First-principles data

## LaAc(AsO4)2 [I-4m2]
r²SCAN results
number of electrons in occupied 2p states per O atom: 4.9
occupied O 2p band centre relative to the VBM: -1.77 eV

## La4PdPt [P4/mcc]
r²SCAN results
average volume per atom: 29.4 Å³ per atom

## Ba3Ni2P4 [C2/m]
r²SCAN results
mean Bader effective charge QB of Ba: 1.27 e
mean Bader effective charge QB of Ni: 0.02 e
mean Bader effective charge QB of P: -0.96 e

## CuTi(PO4)2 [P21/m]
r²SCAN results
conduction-band effective mass: 38.00 m0

## Au2Al2Bi [I4/mmm]
r²SCAN results
real part of the dielectric function at 633 nm: -20
ε2 at 633 nm: 22

## K5Y2Si4O13F [P21/m]
r2SCAN shifted to the HSE06 gap results
energy at which direct absorption first reaches 1 per micrometre: 7.34 eV
theoretical energy difference ΔE (absorption onset minus band gap): 1.16 eV
energy at which direct absorption first reaches 10 per micrometre: 7.85 eV
direct-transition absorption coefficient α(589 nm): 0.00 per μm
ideal solar cell efficiency η (thickness L = 0.5 μm, direct absorption): 0.0 %

## Pd6AuAl2 [Fmmm]
r²SCAN results
Drude plasma frequency: 6.10 eV
root-mean-square Fermi velocity: 8.01 ×10⁵ m/s
ρ0λ product: 11.2 ×10⁻¹⁶ Ω m²
minimum plasma frequency: 5.74 eV
Drude plasma energy (maximum over directions): 6.49 eV
electrical resistivity times electron mean free path (ρ·λ) for transport along the best axis: 10.3 ×10⁻¹⁶ Ω m²

## Rb3CuCd2Cl9 [C2/m]
r2SCAN+U+rVV10 results
shortest Cu–Cl distance: 2.32 Å
shortest Cd–Cl distance: 2.50 Å
shortest Rb–Cl distance: 3.27 Å

## Y2IrPd3In2 [P3m1], 193Ir Mössbauer spectrum
r²SCAN results
Ir isomer shift relative to Ir metal: 0.47 mm/s

## VMnIr6 [P4/mmm]
r²SCAN results
net magnetization: 0.32 T
spin polarisation P(EF): 43 %

## CaPd5Au6 [Cmmm]
r²SCAN results
Ca 3d PDOS at EF (states/eV/Ca atom): 0.13
Pd 4d PDOS at EF (states/eV/Pd atom): 0.37
Au 5d PDOS at EF (states/eV/Au atom): 0.10

## LiCrHfSe4 [P2/m]
r²SCAN results
E_form: -1.30 eV/atom

## Ba2Au3Sn5 [C2/c]
r²SCAN results
number of electrons in occupied 5p states per Ba atom: 6.0
centroid of the occupied Ba 5p PDOS (EF = 0): -13.98 eV
number of electrons in occupied 5d states per Au atom: 9.7
centroid of the occupied Au 5d PDOS (EF = 0): -4.92 eV
number of electrons in occupied 5s states per Sn atom: 1.6
centroid of the occupied Sn 5s PDOS (EF = 0): -7.29 eV

## Nb2NiIr [P4/mmm]
r²SCAN results
real part of the dielectric function at 633 nm: -4.5
ε2 at 633 nm: 37

## Y2Pd4AlGe3 [P-4m2]
r²SCAN results
principal component of the electric field gradient at the yttrium site: -2.74 ×10²¹ V/m²
yttrium electric field gradient (EFG) asymmetry parameter: 0.97
principal component of the electric field gradient at the aluminum site: -1.72 ×10²¹ V/m²
aluminum electric field gradient (EFG) asymmetry parameter: 0.00
abs(CQ) for Al: 6.10 MHz
highest NQR transition frequency for Al: 1.83 MHz

## Cs4La3PaSe8 [R-3m]
r2SCAN+rVV10 results
Pa-projected spin moment magnitude from a calculation with spin-orbit coupling: 1.15 Bohr magnetons